{"compound": "hydroxylated monoclinic HfO2(-111), with 2.3 terminal OH and 2.3 bridging OH per nm²", "system": "reaction O-H* + HfBr4 → O-HfBr3* + HBr (first ligand exchange), 1.31 nm² cell", "method": "RPBE//r2SCAN+rVV10", "remark": "not checked against measurements; other bonds change too", "E(separated products) − E(separated reactants) [eV]": -0.11, "pre-desorption reaction energy, from separated reactants to adsorbed products [eV]": -0.08, "energy cost of desorbing the gaseous product from the surface [eV]": -0.04}